Calculated properties

1T-tin diselenide, ε_[1-100] = -0.75%, uniaxial
functional: PET-OMat-S+D3(BJ) (machine-learned potential)
lowest zone-centre optic mode frequency (negative when imaginary): 118.0 cm-1

copper gallium sulfide in P4/mmm, no. 123, ε_[001] = -0.8%, uniaxial
functional: PBEsol+D3
computed energy gap: 0.00 eV
expt.: unstrained CuGaS2 (chalcopyrite, I-42d): band gap 2.44 eV